Simulation summary

Compound & Symmetry & System & Theory & Computed gap between filled and empty levels [eV] \\
\hline
CdHgSeTe & P3m1 & point defect Cu_i×, 48-atom supercell & HSE & 0.000 \\